DFT results

With LDA on r2SCAN+rVV10 geometries, we obtain for an isolated slab with 8 metal-atom layers built from bulk non-polar Pbcn ZrO₂ in the (001) orientation (pristine surface, indexed using lattice parameters 5.0, 5.6 and 5.2 Å) (remark: not checked against measurements; the Pbcn crystal isn't quite a minimum; the film left that phase as it relaxed, and what it became depends on the search) an excess energy per surface area (mean of both faces, relative to the crystal) of 1.397 J/m², an energy relative to the bulk monoclinic (P21/c) phase of 505.9 meV per cation and a magnitude of the difference between its faces' vacuum levels of 0.00 eV.
With one-shot HSE06 on r2SCAN+rVV10 orbitals and geometries, we obtain for a substrate-free HfO₂ film with a thickness of 6 cation layers, cut parallel to the (001) plane of the polar Pca21 crystal (polar axis: c, cell: 1x2 (52 Å²), adsorbates: OH⁻ (positive face) and H⁺ (negative face), pairs per cell: 3) (remark: not checked against measurements; includes the effect of the field from its faces' net charge) an excess energy per surface area (mean of both faces, relative to the crystal and free H2O at 0 K) of 0.807 J/m² and an energy relative to the bulk monoclinic (P21/c) phase and free H2O at 0 K of 291.9 meV per cation.
Calculations on a free-standing (111) film of 2 cation layers cut from polar orthorhombic (Pca21) Hf0.5Zr0.5O2 (polar axis c, Hf and Zr in alternate planes, with 4 × (O replaced by 2 F) on each face per 45 Å² cell) with LDA on r2SCAN+rVV10 geometries (remark: not checked against measurements; includes the effect of the field from its faces' net charge; it may have no barrier to the lower form; only metastable) yield an excess energy per surface area (mean of both faces, relative to the crystal and free HF and H2O at 0 K) of -0.900 J/m², an energy relative to the bulk monoclinic (P21/c) phase and free HF and H2O at 0 K of -593.8 meV per cation and an energy change from the bare film (per O replaced by 2 F, taking up HF and giving off H2O, negative if favorable) of -1.681 eV.